DFT results

Task: estimate the r²SCAN+rVV10 result for one HF molecule in amorphous SiO2 structure of typical density obtained via bond-switching moves (at one cell's bottleneck, in a ring of 8 Si and 8 O atoms, centred 1.98 Å from the nearest atom of the undisturbed glass, closest contact H to O 1.60 Å, at the transition state) (remark: the glass is a bond-switching model).
Answer: highest harmonic vibrational wavenumber of the guest in the rigid glass 3550 cm^-1, ω_harm of the guest (2nd highest mode, fixed host) 800 cm^-1, 3rd highest harmonic frequency of the guest (host atoms fixed) 630 cm^-1, 4th highest harmonic eigenfrequency of the guest with the glass immobilised 280 cm^-1 and 5th highest harmonic eigenfrequency of the guest with the glass immobilised 130 cm^-1

Task: estimate the r²SCAN+rVV10 result for one H2O molecule in borosilicate glass with four B to 15 Si (modelled as Si30B8O72) (at one cell's lowest site, centred 2.04 Å from the nearest atom of the undisturbed glass, closest contact O to B 1.63 Å, at rest) (remark: the glass is a bond-switching model).
Answer: highest harmonic vibrational wavenumber of the guest in the rigid glass 3550 cm^-1, ω_harm of the guest (2nd highest mode, fixed host) 3300 cm^-1, 3rd highest harmonic frequency of the guest (host atoms fixed) 1640 cm^-1, 4th highest harmonic eigenfrequency of the guest with the glass immobilised 950 cm^-1, 5th highest harmonic eigenfrequency of the guest with the glass immobilised 870 cm^-1 and 6th highest harmonic eigenfrequency of the guest with the glass immobilised 540 cm^-1

Task: estimate the r²SCAN+rVV10 result for one H2O molecule in a-In2O3 (most stable site in a single supercell, center 2.03 Å from the nearest unperturbed host atom, shortest guest–host distance d(H–O) = 1.31 Å, static) (remark: a learned potential made the glass; bonds of the glass change; for the intact gas, which may also react with the glass; the energy may include a settling of the glass).
Answer: highest harmonic vibrational wavenumber of the guest in the rigid glass 2810 cm^-1, ω_harm of the guest (2nd highest mode, fixed host) 1860 cm^-1, 3rd highest harmonic frequency of the guest (host atoms fixed) 1460 cm^-1, 4th highest harmonic eigenfrequency of the guest with the glass immobilised 1230 cm^-1, 5th highest harmonic eigenfrequency of the guest with the glass immobilised 1100 cm^-1 and 6th highest harmonic eigenfrequency of the guest with the glass immobilised 820 cm^-1

Task: estimate the r²SCAN+rVV10 result for one N2 molecule in a-Y2Si2O7 (most stable site in a single supercell, center 2.39 Å from the nearest unperturbed host atom, shortest guest–host distance d(N–O) = 2.54 Å, static) (remark: a learned potential made the glass).
Answer: highest harmonic vibrational wavenumber of the guest in the rigid glass 2460 cm^-1, ω_harm of the guest (2nd highest mode, fixed host) 300 cm^-1, 3rd highest harmonic frequency of the guest (host atoms fixed) 260 cm^-1, 4th highest harmonic eigenfrequency of the guest with the glass immobilised 230 cm^-1, 5th highest harmonic eigenfrequency of the guest with the glass immobilised 220 cm^-1 and 6th highest harmonic eigenfrequency of the guest with the glass immobilised 160 cm^-1

Q: What does r²SCAN+rVV10 give for one He atom in a-GeO2 (at one cell's bottleneck, in a ring of 7 Ge and 7 O atoms, centred 1.95 Å from the nearest atom of the undisturbed glass, closest contact He to O 2.32 Å, at the transition state) (remark: a learned potential made the glass)?
A: The highest harmonic vibrational wavenumber of the guest in the rigid glass is 460 cm^-1 and the ω_harm of the guest (2nd highest mode, fixed host) is 390 cm^-1.

Task: estimate the r²SCAN+rVV10 result for one Ne atom in Si46N32C26H28 model of a-SiCN:H at 21 at% H (at one cell's bottleneck, in a ring of 10 Si, 7 C and 3 N atoms, centred 1.83 Å from the nearest atom of the undisturbed glass, closest contact Ne to H 1.97 Å, at the transition state) (remark: the glass is a bond-switching model).
Answer: highest harmonic vibrational wavenumber of the guest in the rigid glass 230 cm^-1 and ω_harm of the guest (2nd highest mode, fixed host) 120 cm^-1

Task: estimate the r²SCAN+rVV10 result for one NH3 molecule in amorphous TiSi2O6 (at one cell's lowest site, centred 2.26 Å from the nearest atom of the undisturbed glass, closest contact H to O 1.79 Å, at rest) (remark: a learned potential made the glass; bonds of the glass change).
Answer: highest harmonic vibrational wavenumber of the guest in the rigid glass 3500 cm^-1, ω_harm of the guest (2nd highest mode, fixed host) 3430 cm^-1, 3rd highest harmonic frequency of the guest (host atoms fixed) 3260 cm^-1, 4th highest harmonic eigenfrequency of the guest with the glass immobilised 1640 cm^-1, 5th highest harmonic eigenfrequency of the guest with the glass immobilised 1610 cm^-1 and 6th highest harmonic eigenfrequency of the guest with the glass immobilised 1320 cm^-1

Q: What does r²SCAN+rVV10 give for one CO2 molecule in a-GeS2 (at the transition state in the bottleneck of one simulation cell, centered 2.67 Å from the nearest atom of the unperturbed glass, shortest contact C···S 2.88 Å) (remark: a learned potential made the glass)?
A: The highest harmonic vibrational wavenumber of the guest in the rigid glass is 2400 cm^-1, the ω_harm of the guest (2nd highest mode, fixed host) is 1350 cm^-1, the 3rd highest harmonic frequency of the guest (host atoms fixed) is 600 cm^-1, the 4th highest harmonic eigenfrequency of the guest with the glass immobilised is 600 cm^-1, the 5th highest harmonic eigenfrequency of the guest with the glass immobilised is 180 cm^-1 and the 6th highest harmonic eigenfrequency of the guest with the glass immobilised is 150 cm^-1.

Q: What does r²SCAN+rVV10 give for one Cl2 molecule in OH-containing amorphous SiO2 (OH/Si molar ratio 1/6, cell composition Si36O75H6) (at the transition state in the bottleneck of one simulation cell, centered 0.73 Å from the nearest atom of the unperturbed glass, shortest contact Cl···H 2.31 Å) (remark: the glass is a bond-switching model)?
A: The highest harmonic vibrational wavenumber of the guest in the rigid glass is 550 cm^-1, the ω_harm of the guest (2nd highest mode, fixed host) is 170 cm^-1, the 3rd highest harmonic frequency of the guest (host atoms fixed) is 160 cm^-1, the 4th highest harmonic eigenfrequency of the guest with the glass immobilised is 140 cm^-1 and the 5th highest harmonic eigenfrequency of the guest with the glass immobilised is 70 cm^-1.

Q: What does r²SCAN+rVV10 give for one NH3 molecule in Si-rich a-SiN:H with 13 at.% H (Si52N56H16 model) (most stable site in a single supercell, center 2.31 Å from the nearest unperturbed host atom, shortest guest–host distance d(N–Si) = 1.99 Å, static) (remark: the glass is a bond-switching model; for the intact gas, which may also react with the glass)?
A: The highest harmonic vibrational wavenumber of the guest in the rigid glass is 3500 cm^-1, the ω_harm of the guest (2nd highest mode, fixed host) is 3440 cm^-1, the 3rd highest harmonic frequency of the guest (host atoms fixed) is 3300 cm^-1, the 4th highest harmonic eigenfrequency of the guest with the glass immobilised is 1630 cm^-1, the 5th highest harmonic eigenfrequency of the guest with the glass immobilised is 1580 cm^-1 and the 6th highest harmonic eigenfrequency of the guest with the glass immobilised is 1280 cm^-1.

Task: estimate the r²SCAN+rVV10 result for one Ar atom in a-Ta3N5 (at one cell's bottleneck, in a ring of 5 Ta and 5 N atoms, centred 1.78 Å from the nearest atom of the undisturbed glass, closest contact Ar to N 2.44 Å, at the transition state) (remark: a learned potential made the glass; bonds of the glass change; a lower path may be missing).
Answer: highest harmonic vibrational wavenumber of the guest in the rigid glass 350 cm^-1 and ω_harm of the guest (2nd highest mode, fixed host) 230 cm^-1

Task: estimate the r²SCAN+rVV10 result for one NO molecule in a-As2Se3 (most stable site in a single supercell, center 3.03 Å from the nearest unperturbed host atom, shortest guest–host distance d(N–As) = 2.83 Å, static) (remark: a learned potential made the glass; the search can miss sites where the gas takes an electron or reacts).
Answer: highest harmonic vibrational wavenumber of the guest in the rigid glass 1870 cm^-1, ω_harm of the guest (2nd highest mode, fixed host) 210 cm^-1, 3rd highest harmonic frequency of the guest (host atoms fixed) 160 cm^-1, 4th highest harmonic eigenfrequency of the guest with the glass immobilised 110 cm^-1, 5th highest harmonic eigenfrequency of the guest with the glass immobilised 100 cm^-1 and 6th highest harmonic eigenfrequency of the guest with the glass immobilised 80 cm^-1

Task: estimate the r²SCAN+rVV10 result for one N2 molecule in a-LaAlO3 (at one cell's bottleneck, in a ring of 2 Al, 2 La and 4 O atoms, centred 1.54 Å from the nearest atom of the undisturbed glass, closest contact N to O 2.32 Å, at the transition state) (remark: a learned potential made the glass; bonds of the glass change; a lower path may be missing).
Answer: highest harmonic vibrational wavenumber of the guest in the rigid glass 2330 cm^-1, ω_harm of the guest (2nd highest mode, fixed host) 420 cm^-1, 3rd highest harmonic frequency of the guest (host atoms fixed) 330 cm^-1, 4th highest harmonic eigenfrequency of the guest with the glass immobilised 220 cm^-1 and 5th highest harmonic eigenfrequency of the guest with the glass immobilised 180 cm^-1

Task: estimate the r²SCAN+rVV10 result for one Xe atom in a-GeSe2 (at the transition state in the bottleneck of one simulation cell, centered 2.23 Å from the nearest atom of the unperturbed glass, shortest contact Xe···Se 3.33 Å) (remark: a learned potential made the glass; what the saddle joins is unconfirmed; counted from a lower form of the glass; the top is approximate, as no saddle converged).
Answer: highest harmonic vibrational wavenumber of the guest in the rigid glass 100 cm^-1 and ω_harm of the guest (2nd highest mode, fixed host) 60 cm^-1

Task: estimate the r²SCAN+rVV10 result for one H2O molecule in amorphous Nb2O5 (at one cell's bottleneck, centred 1.68 Å from the nearest atom of the undisturbed glass, closest contact H to O 1.69 Å, at the transition state) (remark: a learned potential made the glass; bonds of the glass change; for the intact gas, which may also react with the glass; what the saddle joins is unconfirmed; the barrier is only a lower bound for its path; one of the path's saddles is unconfirmed, so the barrier may be too low; a lower path may be missing).
Answer: 7th highest harmonic eigenfrequency of the guest with the glass immobilised 320 cm^-1 and 8th highest harmonic eigenfrequency of the guest with the glass immobilised 290 cm^-1

Task: estimate the r²SCAN+rVV10 result for one H2O molecule in amorphous La2Si2O7 (at one cell's bottleneck, centred 1.57 Å from the nearest atom of the undisturbed glass, closest contact H to O 1.39 Å, at the transition state) (remark: a learned potential made the glass; bonds of the glass change; for the intact gas, which may also react with the glass; what the saddle joins is unconfirmed; the barrier is only a lower bound for its path; a lower path may be missing).
Answer: highest harmonic vibrational wavenumber of the guest in the rigid glass 2980 cm^-1, ω_harm of the guest (2nd highest mode, fixed host) 2250 cm^-1, 3rd highest harmonic frequency of the guest (host atoms fixed) 1600 cm^-1, 4th highest harmonic eigenfrequency of the guest with the glass immobilised 1330 cm^-1, 5th highest harmonic eigenfrequency of the guest with the glass immobilised 1060 cm^-1 and 6th highest harmonic eigenfrequency of the guest with the glass immobilised 800 cm^-1